formula & space group & system & theory & remark & average electron effective mass [mₑ] \\
\hline
ZrSnPtS$_{6}$ & P3m1, trigonal & +0.5% equibiaxial strain in (0001) & HSE06+D3 & - & 0.61 \\
C28F14S2 & P-1 & - & DFT (LDA) & doubtful & 6.61 \\
SnMgS$_{2}$ & I-42d, tetragonal & - & WC & - & 0.52 \\
Rb$_{3}$CoH$_{6}$ & Fm-3m, cubic & - & MS2 & - & 0.79 \\
YTaN$_{2}$O & Fmmm, orthorhombic & - & DFT-PBEsol & doubtful & 0.40 \\
B$_{3}$P$_{2}$As & Pmm2, orthorhombic & - & GLLB-SC & - & 0.31 \\
cubic potassium niobium oxide & - & at a pressure of 4 GPa & DFT-HSE06 & - & 0.40 \\
PbCdTe$_{2}$ & P-4m2, tetragonal & - & WC & - & 0.71 \\
Hg$_{3}$SbI$_{3}$ & Pm, monoclinic & - & DFT-PBEsol & doubtful: the gap is so narrow that the bands may be inverted & 0.05 \\
Sb$_{2}$S$_{2}$Se & R3m, rhombohedral & - & v2-sregTM & - & 0.38 \\
MgSnPBi & I212121 & - & DFT-HSE06 & - & 0.06 \\
CoTeCl & C2/m, monoclinic & - & DFT (LDA) & doubtful & 0.64 \\
In$_{2}$Sc$_{3}$GaN$_{6}$ & Pm, monoclinic & - & DFT-r2SCAN & - & 0.28 \\
wolframite-type magnesium tungsten oxide & P2/c, monoclinic & - & BLYP & - & 2.23 \\
MgB$_{2}$GeO$_{6}$ & R-3, rhombohedral & - & DFT (LDA) & - & 1.03 \\
GaSiO$_{3}$ & P-31m, trigonal & strained +2.25% in shear between [1-100] and [0001] & DFT-HSE06 & - & 0.40 \\
C$_{6}$HBr$_{2}$N$_{3}$O$_{6}$ & C2, monoclinic & - & rVV10 & doubtful & 4.05 \\
ScTeCl & Pmmn, orthorhombic & - & DFT (LDA) & - & 1.85 \\
RbZnCoH$_{6}$ & P312, trigonal & - & TASK & - & 1.06 \\
Y$_{3}$GaO$_{6}$ & Cmc2$_{1}$, orthorhombic & at a pressure of 5 GPa & DFT-PBEsol & - & 0.48 \\
NaAg$_{3}$HfTe$_{4}$ & P-43m, cubic & uniaxial strain ∥ [001]: +2.4% & DFT-HSE06 & - & 0.81 \\
Mg$_{2}$SnZn$_{2}$Te$_{5}$ & I-4m2, tetragonal & - & DFT-r2SCAN & - & 0.41 \\
C$_{2}$H$_{6}$Zn & P2$_{1}$/c, monoclinic & at a pressure of 0.5 GPa & rVV10 & - & 0.66 \\
TiPtS3Se & Pm & - & r2SCAN+rVV10 & doubtful & 0.60 \\
C$_{14}$H$_{14}$I$_{6}$Sn & Cc, monoclinic & at a pressure of 3 GPa & r2SCAN+rVV10 & - & 0.28 \\
SrBiF$_{5}$ & Immm, orthorhombic & - & DFT-PBEsol & doubtful & 0.59 \\
HfSn2S6 & C2/m & - & r2SCAN+D3(BJ) & - & 0.77 \\
Ba$_{4}$Al$_{2}$Ge$_{2}$AsP & Pm, monoclinic & - & DFT-r2SCAN & - & 0.44 \\
Ge2SnTiO6 & Fm-3m & - & DFT-r2SCAN & - & 0.31 \\
SbGaO$_{3}$ & Cm, monoclinic & - & OFR2 & - & 0.47 \\
Rb3TaTe4 & I-43m & - & rMGGAC & - & 0.90 \\
InAl$_{5}$P$_{5}$Sb & Cm, monoclinic & - & DFT-r2SCAN & doubtful & 0.33 \\